Computed values

compound  symmetry  case  functional  remark  result  measured
La2Pt2SiGe3  Amm2  -  DFT (r2SCAN)  -  bulk elastic modulus 110 GPa  -
magnesium manganese chloride (Mg2MnCl6)  -  neutral antisite Mn on the Mg sublattice in a sheet, 27-atom cell  hybrid DFT (HSE06)  -  ionization potential 7.96 eV  -
TaWCo4 intermetallic  P63mc  (10-10) surface plane, 4.0 Å film  hybrid DFT (HSE06)  -  theoretical energy band gap 0.00 eV  -
yttrium silver sulfide (YAgS2)  C2  (1 0 0) surface plane, 10.0 Å film  DFT (LDA)  -  EA 4.33 eV  -
ZrO2  C2/m  -  SevenNet-l3i5 (machine-learned potential)  -  formation energy -3.29 eV atom⁻¹  ZrO2 (baddeleyite, P21/c): formation enthalpy = -262.7 kcal/mol, or -3.797 eV/atom
yttrium gold gallium oxide (Y4AuGaO)  P21/m  neutral antisite Au on the Ga sublattice, 28-atom cell  GAM  -  mean density of states in a window of roughly ±0.4 eV centred on EF 0.633 states/eV per atom  -
Hf2S  P63/mmc  (11-20) surface, 10.0 Å film  hybrid DFT (HSE06)  -  theoretical energy band gap 0.00 eV  -
Mn2Ga2Sn intermetallic  P-3m1  (0001) surface plane, 5.0 Å film  PBEsol+SOC  -  E_vac − EF 4.71 eV  -
tantalum aluminum carbide (Ta5Al3C)  P-31m  Zn at the Al position, 1 in 18  DFT (r2SCAN)  -  lattice constant a 7.756 Å; cell parameter along the c axis 5.313 Å; ⟨dNN⟩ (dopant site, 11-fold coordination) 2.821 Å; per-atom volume change ΔV/V0 -0.161 %  -
Bi2SSeI2  -  Br substituting for I (site 2 of 2) in a sheet, 1 in 12  hybrid DFT (HSE06)  doubtful  ionization potential 6.62 eV  -
manganese ruthenium arsenide (MnRu2As)  Fm-3m  (1 1 0) surface plane, 4.2 Å film  DFT (LDA)  doubtful: it includes the strain energy of another functional's geometry  surface energy γ 1.96 J m⁻²  -
sodium silver thallium sulfide (NaAg2Tl3S6)  C2/m  -  DFT (r2SCAN)  -  transverse wave speed cT in a polycrystalline solid 1.636 km s⁻¹; Debye temperature from elastic wave velocities 197.3 K  -
BaHg2 intermetallic  Imma  neutral Ba-site vacancy, 24-atom cell  DFT (r2SCAN)  -  mean density of states in a window of roughly ±0.4 eV centred on EF 0.750 states/eV per atom  -
cesium sodium cadmium antimonide (CsNaCd2Sb2)  P-3m1  (11-20) surface plane, 4.8 Å film  hybrid DFT (HSE06)  doubtful: this k-mesh is coarse for a metal  EA 2.54 eV  -
Ni2CuAl2  P3m1  -  TM  -  mean density of states in a window of roughly ±0.2 eV centred on EF 0.518 states/eV per atom  -
Hf4CuZn3 intermetallic  P4/mmm  -  PET-OMAD-S (machine-learned potential)  -  G_VRH 37.64 GPa; E_VRH 102.2 GPa; C11 141.1 GPa; C12 108.8 GPa; C13 111.4 GPa; C33 135.6 GPa  -
Sc3Ru2IrAl3 intermetallic  P-62m  -  DFT (PBEsol)  -  bulk elastic modulus 138 GPa  -
platinum palladium selenide (Pt5PdSe12)  C2/m  Br at the Se position (site 4 of 4), 1 in 24  vdW-DF  -  mean density of states in a window of roughly ±0.4 eV centred on EF 0.212 states/eV per atom  -
Rh3S8  R-3  neutral S interstitial, 33-atom cell, Rh-rich  DFT (LDA)  doubtful: it includes the strain energy of another functional's geometry  E_f 2.92 eV  -
tungsten vanadium rhenium sulfide (W2VReS8)  Pmm2  neutral antisite vanadium on the W sublattice (site 1 of 2), 24-atom cell, from the pure elements  SCAN+rVV10  doubtful: it includes the strain energy of another functional's geometry  E_f -0.38 eV  -
strontium oxide  P63/mmc  (10-11) surface plane, 11.9 Å film  r²SCAN+SOC  doubtful: it includes the strain energy of another functional's geometry  surface energy γ 1.06 J m⁻²  -
ZnIn2GeN4  I-42m  (1 0 0) surface plane, 9.5 Å film  DFT (LDA)  doubtful: it includes the strain energy of another functional's geometry  surface energy γ 2.60 J m⁻²  -
hafnium sulfide (Hf4S)  P2/c  (0 0 1) surface plane, 11.4 Å film  r²SCAN+rVV10  -  E_vac − EF 3.31 eV  -
InGaNAs  P3m1  (11-20) surface plane, 7.5 Å film  DFT (r2SCAN)  -  EA 4.46 eV  -